DFT-LDA predicts that an ordered monolayer of NbOI₂-type NbOClBr with alternating Cl and Br bridges whose metals pair up across Cl (antipolar configuration, cell rows with alternating polarization, in-plane lattice fixed to the polar form) (remark: not checked against measurements) has an energy relative to the polar phase of 0.1 meV per 8-atom cell.
r2SCAN meta-GGA predicts that an ordered monolayer of NbOI₂-type NbOClI with alternating Cl and I bridges whose metals pair up across Cl (PE phase, fixed FE cell) (remark: not checked against measurements) has an energy relative to the polar phase of 41.70 meV per 8-atom cell.